triclinic CuZn₉O₁₀ (space group P1, #1) | r2SCAN+U+rVV10 | formation energy from the elements: -1.57 eV per atom